DFT results

formula, space group, case, theory, remark, surface energy γ [J m-2]
MgRhP (magnesium rhodium phosphide), P2_13, (1 1 0) surface, r²SCAN, perhaps lowered by a distortion, 0.84
LaNb3O9 (lanthanum niobium oxide), C2/m, (1 1 0) surface, r²SCAN+rVV10, -, 1.26
intermetallic Mg5Ga6, Cmmm, (0 1 0) surface, r²SCAN, -, 0.92
NaInCl3, P21, (101) surface, r²SCAN, -, 0.19